[DFT (r2SCAN)] Si5Sn (P-6m2): formation enthalpy = 0.12 eV per atom
[WC] Bi2Cu4LiP (P4/mmm): formation enthalpy = 0.11 eV per atom
[DFT (PBE)] Ti3VO8 (Cm): formation enthalpy = -2.84 eV per atom
[PBE+D3(BJ)] ZrSnS2Se2 (P-3m1): formation enthalpy = -1.02 eV per atom
[DFT (PBEsol)] AlAuSSe (R3m) (remark: doubtful: it includes the strain energy of another functional's geometry): formation enthalpy = -0.40 eV per atom
[PET-MAD-S 1.6 (machine-learned potential)] cesium bismuthide (P63/mmc): formation enthalpy = -0.43 eV per atom
[DFT (PBE)] V2Rh3Pd3 (P63/mmc): formation enthalpy = -0.26 eV per atom
[PET-MAD-S 1.6 (machine-learned potential)] zinc blende zirconium carbide (F-43m): formation enthalpy = -0.43 eV per atom [lab value: ZrC (Fm-3m): formation enthalpy = -44.1 kcal/mol (298 K)]
[PET-OMAD-S (machine-learned potential)] AlGaInP3 (P3m1): formation enthalpy = -0.37 eV per atom
[DFT (PBEsol)] AgCs2S4Ta (Fddd) (remark: doubtful: it includes the strain energy of another functional's geometry): formation enthalpy = -1.08 eV per atom
[DFT (PBE)] Cr3Rh2Sn2 (P63/mmc): formation enthalpy = 0.16 eV per atom
[DFT (PBEsol)] Mo2AuGa (P4/mmm): formation enthalpy = 0.12 eV per atom